## Pd2InO4 (I41/a), neutral Pd vacancy, 28-atom cell, from the pure elements
r²SCAN results
formation energy E_f: 4.48 eV

## SrRuZnP (P4/nmm), neutral Sr vacancy, 32-atom cell, from the pure elements
HSE06 results
remark: doubtful: it includes the strain energy of another functional's geometry
formation energy E_f: 2.56 eV

## Be12Nb (I4/mmm), neutral V_Nb defect, 52-atom cell, Nb-rich
r²SCAN results
formation energy E_f: 4.15 eV

## HfZr2Zn3 (P4/mmm), neutral Zr_Hf defect, 24-atom cell, from the pure elements
SevenNet-l3i5 (machine-learned potential) results
remark: doubtful: it relaxed to a cell whose proportions differ from the given one's by over 8%
formation energy E_f: -0.15 eV

## Sc4IrNiCu2 (R-3m), neutral V_Ir defect, 32-atom cell, from the pure elements
optB88-vdW results
remark: doubtful: it includes the strain energy of another functional's geometry
formation energy E_f: 3.22 eV

## BaMo2F8 (Immm), neutral Cu_i defect, 33-atom cell, from the pure elements
r²SCAN results
remark: not the ground state
formation energy E_f: 3.39 eV

## In4GaAlAs6 (Pm), neutral H_i defect, 24-atom cell, from the pure elements
r²SCAN results
formation energy E_f: 1.42 eV

## SrLa3Al8 (Cm), neutral La_i defect, 36-atom cell, from the pure elements
r2SCAN+SOC results
remark: doubtful: it includes the strain energy of another functional's geometry
formation energy E_f: 5.33 eV

## YCd2SbO6 (R3), neutral Cd vacancy (site 2 of 2), 40-atom cell, from the pure elements
r2SCAN+D3(BJ)-ATM results
remark: doubtful: it includes the strain energy of another functional's geometry
formation energy E_f: 5.81 eV

## zinc metatitanate (P-1), neutral V_O defect (2-fold site), 30-atom cell, from the pure elements
r²SCAN results
remark: doubtful: a label or description may not fit the structure that was computed
formation energy E_f: 4.76 eV

## La3Ru2Sn7 (P2/m), neutral V_La defect (next to 4 Ru and 10 Sn), 24-atom cell, from the pure elements
optB88-vdW results
remark: doubtful: it includes the strain energy of another functional's geometry
formation energy E_f: 3.32 eV

## Ca2Zn2SiGe (P-6m2), neutral V_Ca defect, 24-atom cell, from the pure elements
MACE-MPA-0 (machine-learned potential) results
formation energy E_f: 2.86 eV

## Mg2AsPO7 (Cm), neutral V_O defect (site 2 of 5), 55-atom cell, from the pure elements
HSE06 results
formation energy E_f: 2.77 eV

## LaCoN3 (C2/m), neutral F interstitial, 30-atom cell, from the pure elements
r2SCAN+rVV10 results
remark: doubtful: it includes the strain energy of another functional's geometry
formation energy E_f: -4.50 eV

## ScAgZn2 (Fm-3m), neutral Ag vacancy, 32-atom cell, from the pure elements
AM05 results
remark: doubtful: it includes the strain energy of another functional's geometry
formation energy E_f: 2.60 eV

## SrPt3Ga2 (P6/mmm), neutral V_Sr defect, 36-atom cell, from the pure elements
PET-OMat-S (machine-learned potential) results
formation energy E_f: 2.71 eV

## InGa7Te2Se6 (P3m1), neutral In_i defect, 48-atom cell, from the pure elements
SCAN+rVV10 results
remark: doubtful: it includes the strain energy of another functional's geometry
formation energy E_f: 1.61 eV

## LiBaInCl6 (P312), neutral Cl_i defect, 27-atom cell, from the pure elements
MACE-MPA-0 (machine-learned potential) results
formation energy E_f: 0.26 eV

## TaNb2P3 (Cm), neutral H interstitial, 48-atom cell, from the pure elements
r²SCAN results
formation energy E_f: -0.15 eV

## ScRuGa5 (P4/mmm), neutral Ga_Sc defect, 28-atom cell, from the pure elements
PBEsol results
formation energy E_f: 3.40 eV

## CaPtGa (P-6m2), neutral Pt vacancy, 36-atom cell, from the pure elements
PET-OMAD-S (machine-learned potential) results
formation energy E_f: 1.87 eV

## In7N2PAs4 (Imm2), neutral V_In defect (site 5 of 7), 28-atom cell, from the pure elements
HSE06 results
remark: doubtful: it includes the strain energy of another functional's geometry
formation energy E_f: 3.98 eV

## TaNb2MoS8 (Cm), neutral Ta_i defect, 24-atom cell, from the pure elements
SevenNet-0 (machine-learned potential) results
remark: doubtful: it includes the strain energy of another functional's geometry
formation energy E_f: -1.50 eV

## Mg2Cd4Se3Te3 (Cm), neutral V_Se defect (site 2 of 3), 36-atom cell, from the pure elements
PBEsol results
formation energy E_f: 3.17 eV